We ran r2SCAN+rVV10 on the band of the O-H stretch of hydrogen-bonded OH bonded to Si (the lower in wavenumber of 2 such; one mode per cell) at the reacting site after the step O-HfCl3* + glycol → O-HfCl2(OCH2CH2OH)* + HCl (earlier: HfCl4 binds at O-H and loses Cl as HCl) on SiO2(101) (α-cristobalite, 4.9 single silanols/nm²) (cell area 1.6 nm²) (remark: such values missed their lab check in r2SCAN+rVV10; the product may have lower forms; rough for a hydrogen-bonded group) and found that its 0→1 transition wavenumber (Morse oscillator estimate) is 2980 1/cm.